[transition-state theory on rev-vdW-DF2//r2SCAN+rVV10] amorphous SiO2 with 4.1 OH per nm², reaction O-H* + Hf(OtBu)4 → O-Hf(OtBu)3* + tBuOH (Hf(OtBu)4 = tetrakis(tert-butoxo)hafnium) at a full inhibitor layer of trimethoxy(propyl)silane (bound by Si(nPr)(OMe)3 + H* → SiC5H13O2* + CH4O; 2.8 per nm²), less one molecule per cell,, 1.45 nm² cell, gas at 10 Pa (remark: not checked against measurements; one patch of a glass that a learned potential made; the slab has a lower form; with estimated vibrations): log10 k_r (reverse reaction, k_r in s⁻¹) at 250 °C = 11.6, log10 of the reaction probability per impingement at T = 250 °C = -23.1
[r2SCAN+rVV10//rev-vdW-DF2] CH3C(CH)OH* dissociation to CH3C(CH)O* + H* on the NiSi(111) surface exposing both Ni and Si (remark: the same calculation in rev-vdW-DF2 missed its lab check): forward activation barrier from the adsorbed reactant = 0.64 eV
[rev-vdW-DF2] dissociation of MoO(NH)Cl* into MoOCl* and NH* on Mo/N-terminated β-Mo2N(001) (remark: this method missed its lab check): forward activation barrier from the adsorbed reactant = 0.88 eV
[optB88-vdW//rev-vdW-DF2] elementary step CHCHCCH2O* + O* → CCHCCH2O* + OH* on Ru(10-11) (remark: the same calculation in rev-vdW-DF2 missed its lab check): activation barrier with respect to the separately adsorbed reactants = 1.37 eV
[r2SCAN with a full core hole] amorphous In-Ga-Zn-O (In:Ga:Zn = 1:3:2), O atom (neighbours Ga at 1.88 Å (which has 4 O), Ga at 2.02 Å (5 O), In at 2.17 Å (6 O)), defect-free, quenched sample 3, 1 eV broadening, energy scale calibrated to ZnO's measured peak (remark: such values missed their lab check; a learned potential made the glass): onset energy of the oxygen K-edge NEXAFS spectrum at the 0.25 Mb level = 531.72 eV, center of gravity of the O K-edge absorption from 528 to 548 eV = 538.75 eV, X-ray absorption peak energy E_p (O K edge, 1st of 2 peaks) = 533.2 eV, hν at the 2nd of 2 O K-edge absorption maxima = 541.8 eV
[PBEsol on r2SCAN geometries] missing Nb atom in amorphous Ni60Nb40, mean over sites (remark: not checked against measurements; a learned potential made the glass; only 2 sites gave a value; sites were chosen for an easy hop of the host's atom): migration barrier for a neighbouring Nb atom jumping into the vacancy = 0.86 eV
[r2SCAN + a Boltzmann-Landauer line model] polycrystalline bcc Mo interconnect line with a 1 nm nonconducting liner, trench twice as deep as wide, 295 K, diffuse walls, grain length three times the conductor's width (remark: not checked against measurements; some of the line model's inputs missed their lab checks; the grain boundaries' resistance may not be converged): per-length wire resistance in a 12 nm wide trench = 557 Ω/μm
[rev-vdW-DF2] NH2 adsorbed on Al/Ir-terminated IrAl(110): net charge of the adsorbed species by Bader analysis = -0.59 e, ΔΦ (after minus before adsorption) at one adsorbate per 1.02 nm² = -0.45 eV, maximum harmonic vibrational wavenumber of the adsorbate = 3437 cm-1
[rev-vdW-DF2] adlayer of Br atoms on Mo/Si-terminated t-MoSi2(110), 1.25 nm² cell (remark: the surface itself rearranges): work function of the adsorbate-covered surface at 8.8 per nm² = 5.28 eV, Bader net charge per adsorbed species (mean) at 8.8/nm² = -0.46 e, work function of the adsorbate-covered surface at 9.6 per nm² = 5.27 eV, Bader net charge per adsorbed species (mean) at 9.6/nm² = -0.46 e, work function of the adsorbate-covered surface at 10.4 per nm² = 5.34 eV, Bader net charge per adsorbed species (mean) at 10.4/nm² = -0.44 e
[harmonic transition-state theory on rev-vdW-DF2] reaction RhCp(CO)2* → Rh(cyclo[CCHCHCHCH])(CO)2* + H* on Rh(111) precovered with 1.3 (Cp) per nm², 1.57 nm² cell (remark: this method missed its lab check on clean surfaces' barriers; it may split as it lands; the barrier may be too high, as the path starts above the reactants' lowest state; may be too fast, as any rise to the separated fragments isn't counted): lg(k_fwd/s⁻¹) at 200 °C = 7.9, lg(k_fwd/s⁻¹) at 300 °C = 8.7, lg(k_fwd/s⁻¹) at 400 °C = 9.3
[rev-vdW-DF2] Al(CH3)Cl* dissociation to Al(CH3)* + Cl* on the Al3Sc(111) surface exposing both Al and Sc (remark: this method puts whole depositions too far uphill): reaction energy with each species adsorbed separately = 0.03 eV
[HSE06 ΔSCF on r2SCAN+rVV10 geometries] clean m-HfO2(-111), C atom (in C3H9Si; bonded to 3 H and Si; one of 3 alike) of the adsorbed product of the step SiMe3Cl → SiMe3* + Cl*, coverage 0.76 per nm² (remark: its lab check passed, but had no case like this; the product may have lower forms): C 1s core ionization energy (relative to the vacuum level of the surface with no adsorbate, calibrated using one experimental peak) = 289.12 eV
[scalar-relativistic r2SCAN] isolated neutral Tc–Ag atom pair, lowest electronic state found: E(HOMO) at a distance of 1.4 Å = -3.75 eV, E(HOMO) at a distance of 1.5 Å = -4.19 eV, E(HOMO) at a distance of 1.6 Å = -4.15 eV, E(HOMO) at a distance of 1.8 Å = -3.30 eV, E(HOMO) at a distance of 2 Å = -3.28 eV, E(HOMO) at a distance of 2.2 Å = -3.29 eV
[DD-RSH-CAM] monoclinic ordered Ga0.125Al0.875N [Cm], Ru interstitial defect (Ru_i), an ordered alloy (remark: a lower state may be missing; this method missed its lab check on levels): ZPL energy for hole capture by the +1 charge state = 3.85 eV, lattice relaxation energy for hole capture by the +1 charge state = 1.13 eV, ⟨ħω⟩ (h⁺ capture, initial q = +1) = 78 meV, lower-bound Huang-Rhys factor for capture of a hole by the defect with charge +1 = 14.5, classical nonradiative hole-trapping barrier (defect charge +1 before capture) = 1.64 eV, free-to-bound emission peak (radiative hole capture, initial q = +1) = 2.72 eV
[r2SCAN] polar orthorhombic (Pca21) Hf0.5Zr0.5O2 with Gd on 6.25% of the cation sites and F on 3.12% of the anion sites, stress-free, one quasi-random Hf15Zr15Gd2O62F2 cell, single domain, axis 1 the long one and 3 along the polarization as counted from fluorite (remark: not checked against measurements): second-order elastic constant C11 = 352 GPa, second-order elastic constant C22 = 386 GPa, second-order elastic constant C33 = 380 GPa, second-order elastic constant C23 = 128 GPa, second-order elastic constant C13 = 105 GPa, second-order elastic constant C12 = 138 GPa
[DD-PBE0] N on O's site in amorphous Ga-Zn oxide (Ga:Zn = 1:5), at an O site originally bonded to Ga at 1.82 Å, Zn at 1.94 Å, Zn at 2.07 Å, Zn at 2.11 Å (remark: a learned potential made the glass; not checked against measurements, and a related check on crystals missed; a single hole may be bound too weakly; one site in one model; includes a lasting rearrangement of the glass): donor ionization energy (+/0) = 1.16 eV, E_c − ε(0/-) = 1.62 eV, ε(+/0) − E_v = 2.47 eV, acceptor ionization energy (0/-) = 2.01 eV
[r2SCAN] hydrogen substituting for oxygen (H_O) in a-InGaZnO4 at a low density of 4.75 g/cm³, charge 0, with H bonded to Ga at 1.63 Å, Zn at 1.74 Å, and 2.71 Å from the nearest O (remark: a learned potential made the glass): QTAIM charge of H = -0.45 e
[r2SCAN+rVV10] hydroxylated m-ZrO2(-111), bridging OH coverage 4.5 nm⁻², reaction [C4H10O3P]H* + Hf(NMe2)4 → [C4H10O3P]Hf(NMe2)3* + HNMe2 (Hf(NMe2)4 = tetrakis(dimethylamido)hafnium) at a full inhibitor layer of butylphosphonic acid (bound by BuPO3H2 + OH* → PC4H10O3* + H2O; 4.5 per nm²), less one molecule per cell,, 1.33 nm² cell (remark: not checked against measurements; a chelated product may be lower; the reference layer relaxed to a lower form): reaction energy from the separated reactants to the adsorbed products = -2.03 eV, reaction energy including product desorption, relative to the separated reactants = -1.16 eV
[optB88-vdW//rev-vdW-DF2] W–Br bond cleavage in adsorbed WBr on W(110), leaving W* and Br* (remark: the same calculation in rev-vdW-DF2 missed its lab check): forward activation barrier from the adsorbed reactant = 0.26 eV
[r2SCAN on HSE06 geometries] diamond cubic Si [Fd-3m], Cr on Si's site, charge -1, spin 3/2, about C3v symmetry, nucleus: Cr with 4 Si at 2.43 Å, part of the defect and with the most spin (remark: transition-metal guests' couplings missed their lab check; the orbital term is left out, and may be large; in a test radical the isotropic part was over 25% off the all-electron value): ⁵³Cr isotropic HFCC a_iso = -5.68 MHz, ⁵³Cr dipolar hyperfine coupling A_dip (A∥ = A_iso + 2A_dip) = -3.17 MHz
[transition-state theory on r2SCAN-D4//PBE0-D3(BJ)] gas-phase reaction ZnMe(NHiPr) → ZnMe(NH2) + propene (remark: not checked against measurements): lg(k∞/s⁻¹) at T = 200 °C = -15.2, lg(k∞/s⁻¹) at T = 300 °C = -10.3, lg(k∞/s⁻¹) at T = 400 °C = -6.9
[rev-vdW-DF2//r2SCAN+rVV10] TiN (100), bare, reaction Ru(EtCp)2 → C14H17Ru* + H* (by C-H scission, on the surface's metal atoms; Ru(EtCp)2 = bis(ethylcyclopentadienyl)ruthenium) at a full inhibitor layer of bis(dimethylamino)dimethylsilane (bound by SiMe2(NMe2)2 → SiC4H12N* + C2H6N*; 1.1 per nm²), less one molecule per cell,, 1.78 nm² cell (remark: not checked against measurements; from a constrained structure, not a true saddle): ΔE_TS (vs. separated reactants) = 0.40 eV, transition-state energy relative to the adsorbed state = 1.34 eV, E_TS(inhibited) − E_TS(uninhibited), each at its best site = -0.09 eV
[r2SCAN ΔSCF on HSE06 geometries] Si(001)–Si4O5N2 interface, Si atom (bonded to 2 O at 1.59 to 1.63 Å and 2 N at 1.72 to 1.78 Å; 2.5 Å from the defect's centre; 1.5 Å into the amorphous Si4O5N2 from the interface) at a Si dangling bond (backed by two N and one O) (charge +1; 1.4 Å into the amorphous Si4O5N2 from the interface) in a stack (remark: atoms' shifts narrowly missed their lab check; one small model of the interface; the frozen core made Si's shifts 12% too large in test molecules): Si 2p BE shift vs. the same atom without the defect = 1.14 eV
[r2SCAN] zincblende silicon carbide, Nb-on-Si substitution (NbSi), charge +1: onsite force constant Φ_ii of the niobium atom along any direction = 30.1 eV/Å²
[PBEsol + Boltzmann transport with a constant mean free path] tetragonal yttrium tetraboride [P4/mbm], r2SCAN structure (remark: not checked against measurements): orbital magnetoresistance with the field perpendicular to the current (three-axis average, field × mean free path = 100 T nm) = 3.7 %, orbital magnetoresistance with the field perpendicular to the current (three-axis average, field × mean free path = 1000 T nm) = 110 %, orbital Δρ/ρ (B ∥ I, three-axis average, Bℓ = 100 T nm) = 1.8 %, orbital Δρ/ρ (B ∥ I, three-axis average, Bℓ = 1000 T nm) = 27 %
[r2SCAN + SOC + Boltzmann transport] fluorite-type platinum dialuminide (remark: the same calculation in r2SCAN missed its lab check): λ_mfp at 295 K, from ρλ/ρ_e-ph = 11.3 nm, current-weighted electron mean free path at 295 K = 12.3 nm
[PBEsol] Nb lattice-matched in-plane to an Ir(110) substrate (remark: the same calculation in r2SCAN+rVV10 missed its lab check on wetting; the program warned about an electronic state): first-layer binding energy per atom with respect to isolated gas-phase atoms (positive if bound) = 8.81 eV
[HSE06 on r2SCAN+rVV10 geometries] polar o-ZrO2 with 6.25% of the cations replaced by Co and 3.12% of the O sites left vacant as compensation, stress-free, one quasi-random Zr30Co2O62 cell, uniform polarization reversal through the tetragonal structure: theoretical energy band gap (at the transition state) = 4.44 eV
[TASK] an O vacancy with added 2 H near the interface of amorphous SiO2 on amorphous InGaZnO4, 5.6 Å into the amorphous SiO2 from interface 1 (remark: one site in one model; the passivant doesn't stay bonded at the defect; includes a wider rearrangement of the stack; an unsure charge correction; the same calculation in HSE06 missed its lab check): (+4/+2) charge transition level above the VBM of amorphous InGaZnO4 = 1.56 eV
[HSE06] substitutional F on the O site in amorphous In-Ga-O (In:Ga = 1:2), Fermi level at the conduction band minimum, against ½F2 and ½O2 (remark: a learned potential made the glass; not checked against measurements; some sites trap no further electrons; some of its traps are shallow in r2SCAN, and may ionise in a larger cell): std. dev. of formation energy over sites, q = -1 = 0.65 eV
[rev-vdW-DF2] CH3 adsorbed on Al/Ni-terminated NiAl(110), 0.94 nm² cell: work function of the adsorbate-covered surface at 1.1 per nm² = 4.52 eV, Bader net charge per adsorbed species (mean) at 1.1/nm² = -0.57 e, work function of the adsorbate-covered surface at 7.5 per nm² = 4.01 eV, Bader net charge per adsorbed species (mean) at 7.5/nm² = -0.61 e, work function of the adsorbate-covered surface at 8.5 per nm² = 4.11 eV, Bader net charge per adsorbed species (mean) at 8.5/nm² = -0.61 e
[PBEsol + Landauer transport] fcc Cu Σ9 (114)[1-10] symmetrical tilt grain boundary containing Ti, substituting for Cu, 0.92 solute atoms per nm² (remark: the same calculation in r2SCAN missed its lab check on pure metals' clean boundaries; a lower structure may exist; may not be converged): increase in resistance-area product over the clean boundary = 0.15 fΩ m², areal resistance = 0.268 fΩ m², average probability of electron reflection = 23.3 %, area-normalised Landauer conductance, G/A = 0.8701 ×10¹⁵ S/m²